Simulation summary

Formula & Functional & Remark & Result \\
\hline
La₂GeI₂ (0001) (R3̄m) on top of GaSb (111)A (F4̄3m) & r²SCAN+rVV10 with HSE06 band edges & - & Ev(La₂GeI₂) - Ev(GaSb) -0.239 eV; Ec(La₂GeI₂) - Ec(GaSb) -0.218 eV \\
MgPdF₆ (0001) (R3̄) on top of SiO₂ (101) (P4₁2₁2) & r²SCAN+rVV10 with HSE06 band edges & - & Ev(MgPdF₆) - Ev(SiO₂) 0.000428 eV; Ec(MgPdF₆) - Ec(SiO₂) -3.32 eV \\
BaWO₄ (101) (I4₁/a) on top of Bi₂Se₃ (0001) (R3̄m), lattice match 2 & r²SCAN+rVV10 with HSE06 band edges & - & Ev(BaWO₄) - Ev(Bi₂Se₃) -0.991 eV; Ec(BaWO₄) - Ec(Bi₂Se₃) 5.00 eV \\
MoS₂ (0001) (P6₃/mmc) on top of Cu₂CdSnTe₄ (103) (I4̄2m) & r²SCAN+rVV10 with HSE06 band edges & - & Ev(MoS₂) - Ev(Cu₂CdSnTe₄) -0.890 eV; Ec(MoS₂) - Ec(Cu₂CdSnTe₄) 0.0439 eV \\
F-43m ZnTe(110) on I-42m Cu2ZnGeSe4(101) & r²SCAN+rVV10 with HSE06 band edges & - & Ev(ZnTe) - Ev(Cu₂ZnGeSe₄) 0.0367 eV; Ec(ZnTe) - Ec(Cu₂ZnGeSe₄) 1.28 eV \\
Bi₂GeTe₄ (0001) (R3̄m) on top of HfO₂ (010) (Pbca) & r²SCAN+rVV10 with HSE06 band edges & - & Ev(Bi₂GeTe₄) - Ev(HfO₂) 2.99 eV; Ec(Bi₂GeTe₄) - Ec(HfO₂) -2.67 eV \\
Ibam SiS2(010) on P42/nmc ZrO2(001) & r²SCAN+rVV10 with HSE06 band edges & - & Ev(SiS₂) - Ev(ZrO₂) 1.84 eV; Ec(SiS₂) - Ec(ZrO₂) 0.0216 eV \\
GeTe (111) (Fm3̄m) on top of BaCu₂Se₂ (101) (Pnma) & r²SCAN+rVV10 with HSE06 band edges & - & Ev(GeTe) - Ev(BaCu₂Se₂) 0.683 eV; Ec(GeTe) - Ec(BaCu₂Se₂) -0.725 eV \\
CeO₂ (111) (Fm3̄m) on top of MgAl₂Se₄ (0001) (R3̄m) & r²SCAN+rVV10 with HSE06 band edges & - & Ev(CeO₂) - Ev(MgAl₂Se₄) -1.26 eV; Ec(CeO₂) - Ec(MgAl₂Se₄) 0.256 eV \\
P2/c ScNbO4(010) on C2/c Ta2O5(110), fit 2 & r²SCAN+rVV10 with HSE06 band edges & - & Ev(ScNbO₄) - Ev(Ta₂O₅) -0.257 eV; Ec(ScNbO₄) - Ec(Ta₂O₅) 0.193 eV \\
ZrO₂ (111) (Fm3̄m) on top of InSb (111)A (F4̄3m) & r²SCAN+rVV10 with HSE06 band edges & - & Ev(ZrO₂) - Ev(InSb) -4.22 eV; Ec(ZrO₂) - Ec(InSb) 0.686 eV \\
C2/c CaGa4O7(110) on R-3m Ge4As2Te7(0001) & r²SCAN+rVV10 with HSE06 band edges & - & Ev(CaGa₄O₇) - Ev(Ge₄As₂Te₇) -2.73 eV; Ec(CaGa₄O₇) - Ec(Ge₄As₂Te₇) 1.59 eV \\
Na₂Se (110) (Fm3̄m) on top of Lu₂Ti₂O₇ (110) (Fd3̄m) & r²SCAN+rVV10 with HSE06 band edges & - & Ev(Na₂Se) - Ev(Lu₂Ti₂O₇) 1.96 eV; Ec(Na₂Se) - Ec(Lu₂Ti₂O₇) 0.632 eV \\
CuAlO₂ (011̄2) (R3̄m) on top of GaAs (100) (F4̄3m), lattice match 2 & r²SCAN+rVV10 with HSE06 band edges & - & Ev(CuAlO₂) - Ev(GaAs) -2.05 eV; Ec(CuAlO₂) - Ec(GaAs) 0.143 eV \\
TiPtGe (110) (F4̄3m) on top of BaSnO₃ (110) (Pm3̄m) & r²SCAN+rVV10 with HSE06 band edges & - & Ev(TiPtGe) - Ev(BaSnO₃) 2.81 eV; Ec(TiPtGe) - Ec(BaSnO₃) 1.73 eV \\
Cmcm AgCuS(100) on R-3m KNdTe2(0001) & r²SCAN+rVV10 with HSE06 band edges & 4f levels left out & Ev(AgCuS) - Ev(KNdTe₂) -0.774 eV; Ec(AgCuS) - Ec(KNdTe₂) -1.23 eV \\